Calculated properties

1. Y₂GaSi₂(100) surface (Immm, #71), 8.0 Å film: r²SCAN surface energy 1.35 J/m^2
2. GdAg₂(001) surface (I4/mmm, #139), 13.9 Å film: MACE-MPA-0 (machine-learned potential) surface energy 0.91 J/m^2
3. ThFe₂Ge₂(101) surface (I4/mmm, #139), 3.8 Å film: HSE03 (remark: doubtful: it includes the strain energy of another functional's geometry) surface energy 0.70 J/m^2
4. Rb₂NbO₃F(100) surface (I4mm, #107), 10.0 Å film: LDA (remark: doubtful: it includes the strain energy of another functional's geometry) surface energy 0.86 J/m^2
5. Y₂Cu₂O₅(010) surface (C2/m, #12), 5.8 Å film: r²SCAN surface energy 1.30 J/m^2
6. MgBeSe₂(010) surface (Cm, #8), 3.8 Å film: PET-MAD-S 1.6+D3(BJ) (machine-learned potential) surface energy 0.49 J/m^2
7. La₃GaO(110) surface (P4/mmm, #123), 8.0 Å film: rMS-RPBEl (remark: doubtful: it includes the strain energy of another functional's geometry) surface energy 0.57 J/m^2
8. NaCl-type NpAs(001) surface, 5.7 Å film: LDA (remark: doubtful: it includes the strain energy of another functional's geometry) surface energy 1.17 J/m^2
9. Y₅PtSe₄(100) surface (I4/mmm, #139), 8.0 Å film: SOGGA (remark: doubtful: it includes the strain energy of another functional's geometry) surface energy 1.18 J/m^2
10. Sc4Ru2ZnGa (R-3m), (11-20) surface, 6.9 Å film: HSE (remark: doubtful: it includes the strain energy of another functional's geometry) surface energy 1.60 J/m^2
11. PdFeOTe (P4/nmm), (101) surface, 3.5 Å film: GGA-PBEsol (remark: doubtful: the cells may differ in a second way, such as a distortion that only some of them made, so their differences needn't come from the stated change) surface energy 0.61 J/m^2
12. RbScS₂(112̄0) surface (R3̄m, #166), 9.5 Å film: r2SCAN+D3(BJ)-ATM surface energy 0.69 J/m^2